Calculated properties

the reaction MoO2Cl2* → MoOCl2* + O* on Mo(110) precovered with 6.2 O per nm², 1.12 nm² cell by rev-vdW-DF2 (remark: the layer rearranges into a higher form than its reference, and a lower one may exist) => d$_{TS}$(Mo-O), breaking bond 2.63 Å, transition-state imaginary-mode wavenumber with immobile slab atoms, sign dropped 76 1/cm, net Bader charge of the adsorbate at the transition state -2.13 e, ZPE correction to E$_a$,fwd -0.02 eV